{"formula": "hexagonal Zr₂Mo₃C₅", "sg": "P6̄m2, hexagonal", "case": "single copper impurity atom", "xc": "r²SCAN", "solution enthalpy ΔH_sol of copper [eV]": 2.86, "dissolution energy of copper at saturation [eV]": 2.86, "misfit volume of Cu [Å³]": 9.2, "heat of solution at saturation minus that from the element [eV]": 0.00}
{"formula": "tetragonal BaY₂O₂", "sg": "I4/mmm, tetragonal", "xc": "r2SCAN+rVV10", "average volume per atom [Å³ per atom]": 28.8}